{"compound": "TiO₂(001) (anatase, hydroxylated, terminal OH at 4.7 nm⁻²)", "system": "Xe atom (no bond to the surface) of reacted XeF2 (split into Xe (with no bond to the surface) and 2 × F (on Ti)), adsorbed at an areal density of 0.78/nm²", "method": "PBEsol ΔSCF on r²SCAN+rVV10 geometries", "remark": "its lab check passed, but had no case like this; the real surface's full reconstruction is left out; other products may be lower", "binding energy Eb of the xenon 3d5/2 level with respect to the vacuum level of the surface without adsorbates (calibrated to one measured line) [eV]": 675.07}